DFT results

elementary step CHN(CH)CH2CH2N* → CHN(CH)CH2CHN* + H* at the Co/Si-terminated (110) surface of CoSi2 by optB88-vdW//rev-vdW-DF2 (remark: the same calculation in rev-vdW-DF2 missed its lab check) -> intrinsic activation energy of the surface step, from the adsorbed reactant 1.53 eV
clean (0001) surface of Re, reaction N2H4 → NH2* + NH2* (dissociative adsorption), 1.05 nm² supercell by transition-state theory on r2SCAN+rVV10 (remark: this method missed its lab check on barriers) -> log k (base 10, s⁻¹) referenced to the adsorbed state, T = 100 °C 8.8, log k (base 10, s⁻¹) referenced to the adsorbed state, T = 200 °C 9.7, log k (base 10, s⁻¹) referenced to the adsorbed state, T = 300 °C 10.3, log k (base 10, s⁻¹) referenced to the adsorbed state, T = 400 °C 10.7
reaction 6 AlH3(N(CH3)3)(g) + WCl6(g) → W(s) + 6 AlCl(g) + 6 N(CH3)3(g) + 9 H2(g) by ωB97M(2) with measured sublimation enthalpies (remark: the same calculation in ωB97M-V missed its lab check) -> 298 K reaction enthalpy 3.48 eV
hydroxylated wurtzite ZnO(0001) (5.6 bridging OH/nm²), surface O atom (bonded to H and Zn, and to Al of the adsorbate; 0.7 Å above the adsorbate-free surface's top heavy atom) beside reacted AlMe3 (split into C2H6Al (on O) and CH3 (on Zn)), areal coverage of 0.92 per square nanometer by r2SCAN ΔSCF on r2SCAN+rVV10 geometries (remark: its lab check passed, but had no case like this; the slab has an unscreened polarization field; other products may be lower) -> final-state term of ΔEB(O 1s) relative to the substrate peak 1.54 eV
a-Al2O3/a-InGaZn4O7 stack, Zn atom (bonded to 3 O at 2.00 to 2.05 Å and 1 Zn at 2.78 Å; 1.7 Å from the defect's centre; 1.4 Å into the amorphous InGaZn4O7 from the interface) at an O vacancy (charge 0; 2.2 Å into the amorphous InGaZn4O7 from the interface) in a stack by DFT-HSE06 (remark: one small model of the interface) -> ground-state IAO charge of Zn 1.12 e
clean, distorted cubic TaN(100) surface, C atom (bonded to 2 H, C and Al, and to Ta of the surface; one of 2 alike) of intact adsorbed AlEt3, areal coverage of 0.65 per square nanometer by r2SCAN+rVV10 (remark: the thin slab distorts; the surface is metastable, as it has a lower form) -> internuclear distance of the carbon-hydrogen bond 1.10 Å, C–C bond length 1.53 Å, internuclear distance of the carbon-aluminum bond 2.07 Å, interatomic distance of the C-Ta bond (adsorbate to substrate) 2.58 Å, height relative to the topmost heavy atom of the surface before adsorption 1.9 Å
amorphous Ga-Zn-O with Ga:Zn = 2:1, 13 O atoms (those within 4 Å of the defect) at an O vacancy (charge +2; the missing O was bonded to 2 Ga and 2 Zn; nearest metals Ga at 2.2 Å, Zn at 2.4 Å, Ga at 2.4 Å, Zn at 2.7 Å and Zn at 2.8 Å) by DFT-r2SCAN (remark: not checked against measurements; a learned potential made the glass; without the cell's charged background, about 0.2 eV higher per unit of positive charge) -> mean O 1s ΔBE (initial state, same atoms, defective minus defect-free) 0.26 eV
amorphous In-Ga-O with In:Ga = 1:5, O atom (bonded to 3 Ga; 3.91 Å from the defect) at interstitial H (charge +1; as a hydroxyl; nearest metals Ga at 2.4 Å, In at 2.6 Å, Ga at 2.7 Å, Ga at 2.9 Å and Ga at 3.0 Å) by DFT-r2SCAN (remark: not checked against measurements; a learned potential made the glass; without the cell's charged background, about 0.2 eV higher per unit of positive charge; with the core hole its sign may differ) -> ΔEB(O 1s, initial state) with respect to the pristine-film O average 0.42 eV, O 1s BE shift (initial state only, same atom, defective minus pristine) 0.12 eV
amorphous InGaZnO_x (In/Ga/Zn molar ratio 1/3/2), O atom (bonded to 1 In, 1 Ga and 1 Zn; to 1 In, 1 Ga and 2 Zn without the defect; 2.48 Å from the defect) at an O vacancy (charge 0; the missing O was bonded to 2 In and 2 Zn; nearest metals Zn at 1.4 Å, In at 1.8 Å, Zn at 2.3 Å, In at 3.1 Å and Zn at 3.2 Å) by LAK on r2SCAN geometries (remark: such values missed their lab check; a learned potential made the glass; the sign means little, as η is near 1) -> C_Q(¹⁷O) -3.70 MHz
the reaction SiHI2* → SiHI* + I* on Sc/Si-terminated ScSi(010) (axes c < a < b) by RPBE//rev-vdW-DF2 (remark: the saddle has no imaginary mode on a rigid slab; a reactant or product has no intact minimum; further bonds break past the saddle) -> intrinsic activation energy of the surface step, from the adsorbed reactant 0.02 eV
bare Si(100), with buckled dimers (p(2×2)), C atom (bonded to H and 2 C, and to Si of the surface) of intact adsorbed CoCp(CO)2, coverage 0.85 per nm² by r2SCAN ΔSCF on r2SCAN+rVV10 geometries (remark: not checked against measurements; partly dissociated, with a bond stretched by over 18%) -> initial-state part of the C 1s shift (relative to C bonded to H, 2 C and Co in gaseous CoCp(CO)2) 0.43 eV
amorphous InGaZnO_x (In/Ga/Zn molar ratio 1/3/6), Zn atom (bonded to 3 O; to 4 O without the defect; 3.70 Å from the defect) at an O vacancy (charge 0; the missing O was bonded to 2 Ga and 1 Zn; nearest metals Ga at 1.5 Å, Ga at 1.6 Å, Zn at 2.4 Å, Ga at 3.3 Å and Zn at 3.5 Å) by LAK on r2SCAN geometries (remark: such values missed their lab check; a learned potential made the glass) -> ⁶⁷Zn NMR quadrupolar coupling parameter C_Q 55.0 MHz
clean α-Al2O3(0001) surface, C atom (in C9H24HfN3; bonded to 3 H and N; one of 3 alike) of the adsorbed product of the step Hf(NEtMe)4 → Hf(NEtMe)3* + NEtMe*, areal coverage of 0.73 per square nanometer by HSE06 ΔSCF on r2SCAN+rVV10 geometries (remark: not checked against measurements; the product may have lower forms) -> core-level C 1s binding-energy shift relative to C bonded to 3 H and N in gaseous Hf(NEtMe)4, a mean over 4 such atoms -0.38 eV
α-cristobalite SiO2(101) with 4.9 single silanols per nm², band of the rock of CH3 bonded to Si (mixed with the antisymmetric Si-C stretch of CH3 bonded to Si; the 3rd highest in wavenumber of 3 such; 2 modes per cell) at the reacting site before the step O-SiMe3* + Si2Cl6 → O-Si(SiCl3)Cl2* + SiMe3Cl (earlier: SiMe3(NMe2) binds at O-H and loses NMe2 as HNMe2; SiCl3 = trichlorosilyl), 1.6 nm² cell by r2SCAN+rVV10 (remark: less sure, as it couples to atoms that were held) -> participation of the named motion in the band 58 %
amorphous InGaZnO_x (In/Ga/Zn molar ratio 3/2/1), O atom (neighbours Ga at 1.89 Å (which has 4 O), In at 2.06 Å (5 O), In at 2.16 Å (6 O)), pristine, quenched model 8, 1 eV broadening, energies calibrated against the measured ZnO peak by LAK with a full core hole on r2SCAN geometries (remark: such values missed their lab check; a learned potential made the glass) -> O K-edge XANES onset energy at σ = 0.25 Mb 531.75 eV, O K-edge XAS intensity-weighted average energy (IWAE, 528–548 eV) 538.28 eV, position of the 1st of 2 absorption peaks at the O K edge 534.4 eV, O K-edge XAS peak position (peak 2 of 2) 537.6 eV
the reaction (Cp)* → cyclo[CCHCHCHCH]* + H* on Si-terminated MnP-type RhSi(011) (axes b < a < c) precovered with 12.6 Si per nm², 1.58 nm² cell by optB88-vdW//rev-vdW-DF2 (remark: not checked against measurements; the surface itself rearranges; the search may have missed a lower arrangement of the layer) -> reaction energy with each species adsorbed separately -0.20 eV